compound; space group; system; lab value; theory; remark; specific surface energy [J/m²]
hexagonal close-packed metallic lead (0001) surface; -; 8.8 Å thick; Pb (Fm-3m): mean surface energy = 0.56 J/m² (generally measured just below the melting point); DFT-PBEsol; -; 0.5
TiNbC2 (titanium niobium carbide); R-3m, rhombohedral; (10-10) face, 5.4 Å thick; -; PET-OMAD-S (machine-learned potential); -; 3.9
niobium(IV) carbide (NbC); P63/mmc, hexagonal; (0001) face, 6.7 Å thick; NbC (Fm-3m): mean surface energy = 2.35 J/m²; DFT-PBE; -; 1.6
W6C5 (tungsten carbide); C2/m, monoclinic; (110) face, 4.4 Å thick; -; MACE-MPA-0 (machine-learned potential); -; 2.5
PtPdSi2 (platinum palladium silicide); P21/m, monoclinic; (010) face, 5.3 Å thick; -; PET-OMat-S (machine-learned potential); -; 1.3
Hg3Se2Te; Imm2; (010) surface, 6.8 Å film; -; PBE+D3(BJ); doubtful: it includes the strain energy of another functional's geometry; 0.4
ZrSiC2 (10-10) surface; P63mc, hexagonal; 11.4 Å thick; -; DFT-PBEsol; -; 1.2
cotunnite (PbCl2); Pnma; (010) surface, 6.7 Å film; -; PET-MAD-S 1.6 (machine-learned potential); -; 0.2